DFT results

* AlGa$_{2}$Ho$_{6}$ in Immm, element: Ga: r²SCAN principal component of the electric field gradient at the gallium nucleus 9.13 10²¹ V/m², EFG asymmetry parameter η at Ga 0.31, ⁶⁹Ga quadrupolar coupling constant C$_{Q}$ 37.76 MHz, ⁶⁹Ga nuclear quadrupole resonance frequency 19.18 MHz